Calculated properties

Experimentally, bulk CeS (cubic, Fm-3m) has a band gap of 0 eV (metallic, no gap). PBE predicts that the (110) rock salt cerium monosulfide surface (4.0 Å thin film) has a calculated band-gap energy of 0.00 eV.
HSE06@PBE predicts that the (100) In2Al3P4As surface in Imm2, orthorhombic (8.0 Å thin film) has a calculated band-gap energy of 2.05 eV.
PW91 gives the (010) PtPdGeSi surface in Pmc21, orthorhombic (18.3 Å thin film) a calculated band-gap energy of 0.00 eV.
In the lab, bulk AlN (hexagonal, P63mc) shows a band gap of 6.28 eV (0 K). PBE+D3(BJ) gives the (10-10) wurtzite aluminum nitride surface in P63mc, hexagonal (5.4 Å thin film) a calculated band-gap energy of 2.60 eV.